bare Al(111), Cl atom (bonded to Si; one of 4 alike) of intact adsorbed Si2Cl6, coverage 0.91 per nm²; r2SCAN ΔSCF on r2SCAN+rVV10 geometries (remark: not checked against measurements; partly dissociated, with a bond stretched by over 18%; at best metastable, as a reacted form is lower; a charge-transfer final state, so the main line may lie higher); ΔBE(Cl 2p3/2) vs. Cl bonded to Si in Si₂Cl₆(g) (adsorbate-free surface work function Φ added) -2.42 eV; electronic relaxation part of the work-function-corrected chlorine 2p3/2 XPS shift vs. Cl attached to Si in Si₂Cl₆ vapour (Φ of the adsorbate-free surface added) -1.59 eV
clean α-Al₂O₃(0001), Cl atom (bonded to Al of the surface; one of 2 alike) of reacted WOCl4 (split into Cl2OW (on Al and O) and 2 × Cl (on Al)), areal coverage of 0.73 per square nanometer; HSE06 ΔSCF on r2SCAN+rVV10 geometries (remark: not checked against measurements; other products may be lower); Cl 2p3/2 binding energy minus that of Cl bonded to W in gaseous WOCl₄ -3.10 eV
adsorbate-free Ta(110), Cl atom (bonded to 3 Ta of the surface; one of 2 alike) of reacted SiH2Cl2 (split into SiH (on Ta), H (on Ta) and 2 × Cl (on Ta)), areal coverage of 0.81 per square nanometer; RPBE ΔSCF on r2SCAN+rVV10 geometries (remark: not checked against measurements; other products may be lower); ΔBE(Cl 2p3/2) vs. Cl bonded to Si in SiH₂Cl₂(g) (adsorbate-free surface work function Φ added) -2.20 eV
zinc-blende ZnS(110) at 1 ML H₂S (one per top Zn), a third of it split into SH and H, Cl atom (bonded to Mo; one of 2 alike) of intact adsorbed MoO2Cl2, areal coverage of 0.82 per square nanometer; r2SCAN ΔSCF on r2SCAN+rVV10 geometries (remark: not checked against measurements; the surface is metastable, as it has a lower form); Cl 2p3/2 binding energy minus that of Cl bonded to Mo in gaseous MoO₂Cl₂ -3.02 eV; ΔBE_initial(Cl 2p3/2) vs. Cl bonded to Mo in MoO₂Cl₂(g) -1.54 eV; screening contribution to the Cl 2p3/2 binding energy shift with respect to Cl bound to Mo in gaseous MoO₂Cl₂ -1.48 eV